Computed values

Crystal  Space group  Method  Result
RaPbBr4  P4/mmm, #123  r2SCAN+rVV10 shifted to the HSE06 gap  n_o(589 nm) 2.09; refractive index n in the crystallographic c direction at λ = 589 nm 2.07
Ce2ZrS5  Pnma, #62  r2SCAN shifted to the HSE06 gap  real part of the refractive index for E ∥ a at 589 nm 2.92; index of refraction along b at a wavelength of 589 nm 3.00; refractive index n in the crystallographic c direction at λ = 589 nm 2.93
Ba2ThPoO6  R-3, #148  r2SCAN shifted to the HSE06 gap+SOC  n_o(589 nm) 2.31; refractive index n in the crystallographic c direction at λ = 589 nm 2.28
K2Cd3F8  C2/m, #12  r2SCAN shifted to the HSE06 gap  n(589 nm) nearly ⊥ bc 1.43; principal refractive index at 589 nm (axis inclined 3° to c) 1.45; index of refraction along b at a wavelength of 589 nm 1.45
BaCaCdAs2  Cmc21  r2SCAN+rVV10 shifted to the HSE06 gap  real part of the refractive index for E ∥ a at 589 nm 3.83; index of refraction along b at a wavelength of 589 nm 4.08; refractive index n in the crystallographic c direction at λ = 589 nm 3.53
AgSnF5  C2/c, #15  r2SCAN shifted to the HSE06 gap  principal refractive index at 589 nm (axis inclined 4° to c) 1.50; index of refraction along b at a wavelength of 589 nm 1.52; n(589 nm) nearly ⊥ bc 1.56
MnCmTeO6  C2/c, #15  r2SCAN+U shifted to the HSE06 gap  principal refractive index at 589 nm (axis inclined 39° to c) 1.95; n (λ = 589 nm, E at 40° to a) 2.06; refractive index at 589 nm for light polarized at 4° to b 2.13
cesium chromium tribromide  C2/c, #15  r2SCAN+U+rVV10 shifted to the HSE06 gap  n (λ = 589 nm, E at 41° to a) 1.85; index of refraction along b at a wavelength of 589 nm 1.86; principal refractive index at 589 nm (axis inclined 43° to c) 1.89
YCo(CN)6  P63/mmc  r2SCAN shifted to the HSE06 gap  n_o(589 nm) 1.57; refractive index n in the crystallographic c direction at λ = 589 nm 1.60
Sr5ZnGa6S15  Ama2  r2SCAN shifted to the HSE06 gap  real part of the refractive index for E ∥ a at 589 nm 2.31; index of refraction along b at a wavelength of 589 nm 2.30; refractive index n in the crystallographic c direction at λ = 589 nm 2.30
C16H14Br2N2O2  P21/c  r2SCAN+rVV10 shifted to the HSE06 gap  principal refractive index at 589 nm (axis inclined 33° to c) 1.66; index of refraction along b at a wavelength of 589 nm 1.81; n (λ = 589 nm, E at 40° to a) 2.08
K2Dy(CO3)(PO4)  P2_1/m, #11  r2SCAN shifted to the HSE06 gap  index of refraction along b at a wavelength of 589 nm 1.51; n (λ = 589 nm, E at 15° to a) 1.56; principal refractive index at 589 nm (axis inclined 15° to c) 1.58